Calculated properties

MACE-MPA-0 (machine-learned potential) predicts that NiPt3Te4 (Fmmm, no. 69) (+3% biaxial strain in the (001) plane, other dimensions held) has an E_strain of 19.61 meV/atom and a mean in-plane normal stress in the tension-positive convention of 3.728 GPa.

r2SCAN gives TiTaIrNi5 (Pmm2) (-1.5% biaxial strain in the (010) plane) an E_strain of 7.031 meV/atom and a mean in-plane normal stress in the tension-positive convention of -6.277 GPa.

r2SCAN+D3(BJ) gives ordered GaTe0.5S0.5 (R3m, no. 160) (-3% uniaxial strain along [1-100]) an E_strain of 6.436 meV/atom and a σ (uniaxial, tension positive) of -2.617 GPa.

HSE12s gives AsP3Pd2Sr (Imm2, no. 44) (+1.6% biaxial strain in the (010) plane) an E_strain of 6.192 meV/atom and a mean in-plane normal stress in the tension-positive convention of 2.883 GPa.

MACE-MPA-0 (machine-learned potential) predicts that germanium-III (+1% biaxial strain in the (001) plane, other dimensions held) has an E_strain of 2.328 meV/atom and a mean in-plane normal stress in the tension-positive convention of 1.661 GPa.

PET-OMat-S+D3(BJ) (machine-learned potential) gives ordered Ga1.5Al1.5P2N (P3m1, no. 156) (-2.4% biaxial strain in the (11-20) plane) an E_strain of 13.34 meV/atom and a mean in-plane normal stress in the tension-positive convention of -5.435 GPa.

r2SCAN gives ordered FeTe0.5Se0.5S (Pm, no. 6) (+2% biaxial strain in the (100) plane) an E_strain of 10.21 meV/atom and a mean in-plane normal stress in the tension-positive convention of 5.020 GPa.

r2SCAN+D3(BJ) gives C3H6N8 (P-1, no. 2) (+1% biaxial strain in the (001) plane) an E_strain of 0.225 meV/atom and a mean in-plane normal stress in the tension-positive convention of 0.454 GPa.

LDA gives FMg6NSi2 (Fm-3m, no. 225) (-1.6% biaxial strain in the (111) plane) an E_strain of 4.155 meV/atom and a mean in-plane normal stress in the tension-positive convention of -2.748 GPa.

rev-vdW-DF2 gives ordered GaTe0.5Se0.5 (P63mc, no. 186) (+1.6% biaxial strain in the (0001) plane, other dimensions held) an E_strain of 3.672 meV/atom and a mean in-plane normal stress in the tension-positive convention of 1.415 GPa.

PET-OMAD-S (machine-learned potential) predicts that Nb4W5 (I4/mmm, no. 139) (+1.2% uniaxial strain along [110]) has an E_strain of 1.428 meV/atom and a σ (uniaxial, tension positive) of 2.344 GPa.

PBEsol predicts that Cs4CuRbSb2 (R-3m, no. 166) (+2% uniaxial strain along [1-100], other dimensions held) has an E_strain of 1.151 meV/atom and a σ (uniaxial, tension positive) of 0.462 GPa.

r2SCAN+D3(BJ) gives C7H9NO2S (P1, no. 1) (-0.75% biaxial strain in the (100) plane) an E_strain of 0.079 meV/atom and a mean in-plane normal stress in the tension-positive convention of -0.224 GPa.

LDA predicts that ordered GeSb2Se0.5Te3.5 (Pm, no. 6) (+1.12% shear strain between [010] and [001]) has an E_strain of 0.377 meV/atom and a shear stress σ_s of 0.354 GPa.

PET-OMAD-S (machine-learned potential) gives face-centered cubic gold (+0.75% biaxial strain in the (111) plane) an E_strain of 0.630 meV/atom and a mean in-plane normal stress in the tension-positive convention of 0.771 GPa.

PET-OMat-S+D3(BJ) (machine-learned potential) gives NaTaF6 (sodium hexafluorotantalate) (Fm-3m, no. 225) (+3% biaxial strain in the (111) plane) an E_strain of 2.443 meV/atom and a mean in-plane normal stress in the tension-positive convention of 0.697 GPa.